DFT results

[DD-PBE0 on HSE06 geometries] BN [F-43m], B on N's site, charge +1, spin 1/2, about Cs symmetry, nucleus: B with 3 N at 1.52 to 1.54 Å and 1 B at 1.73 Å, 1.73 Å from the atom with the most spin (remark: the ground state is unsure): a_iso(¹¹B) = 55.6 MHz, ¹¹B anisotropic hyperfine constant b (A∥ = a + 2b) = 23.0 MHz, boron-11 quadrupole coupling constant (QCC) = 0.85 MHz, N↑ − N↓ in the atom's Voronoi cell = 0.222 electrons